When Ti5Co4Ir (space group P4/mmm) is calculated with DFT-r2SCAN, the titanium 3d occupation number per atom is 2.9, the occupied Ti 3d band center relative to the Fermi level is -2.48 eV, the cobalt 3d occupation number per atom is 7.8, the occupied Co 3d band center relative to the Fermi level is -2.71 eV, the iridium 5d occupation number per atom is 8.0 and the occupied Ir 5d band center relative to the Fermi level is -4.02 eV.

When Nb5Mo4Zn (space group No. 123) is calculated with DFT-r2SCAN, the niobium 4d occupation number per atom is 4.2, the occupied Nb 4d band center relative to the Fermi level is -2.10 eV, the molybdenum 4d occupation number per atom is 5.3, the occupied Mo 4d band center relative to the Fermi level is -2.02 eV, the zinc 3d occupation number per atom is 9.9 and the occupied Zn 3d band center relative to the Fermi level is -7.23 eV.